Computed values

PBEsol predicts that the (001) surface of Hg2P3Cl in C2/c (15.0 Å film) has a mean nearest-neighbour distance of 2.393 Å, a film thickness t from the outermost nuclear positions of 14.01 Å and a minimum interatomic distance of 2.159 Å. PBE gives a (111)-oriented K surface in Im-3m (7.6 Å thick film) a mean nearest-neighbour distance of 4.441 Å, a film thickness t from the outermost nuclear positions of 5.930 Å and a minimum interatomic distance of 4.421 Å. r2SCAN gives a (0001)-oriented ilmenite-type ZnTiO3 surface in R-3 (13.8 Å thick film) a mean nearest-neighbour distance of 1.891 Å, a film thickness t from the outermost nuclear positions of 11.93 Å and a minimum interatomic distance of 1.852 Å. PBEsol predicts that a (010)-oriented Y2HfSiO7 surface in Cm (13.8 Å thick film) has a mean nearest-neighbour distance of 1.852 Å, a film thickness t from the outermost nuclear positions of 12.77 Å and a minimum interatomic distance of 1.623 Å.